First-principles data

Within r²SCAN, D019 Ti3In (space group P63/mmc) is found to have a bulk modulus of 116 GPa.
Within r²SCAN+rVV10, MgTiPt2 (space group Fm-3m, cubic) is found to have a volume of 15.5 Å³/atom.
A (111)-oriented surface of Tb2AgSi3 (space group Fmmm, orthorhombic) was studied in r²SCAN, where its work function equals 4.05 eV.
Within GW (G0W0 from r²SCAN), Nd3NS3 (space group Pnma) (remark: 4f levels left out) is found to have a computed band gap of 2.29 eV.